First-principles data

| crystal | case | theory | remark | surface segregation energy from a substitutional site in bulk Mo, solute at its most stable site on either fracture surface (negative if bound) [eV] |
|---|---|---|---|---|
| Cu at a Σ3(110) twist GB in bcc Mo | one solute per 0.84 nm² of boundary area | r2SCAN | not checked against measurements | -0.86 |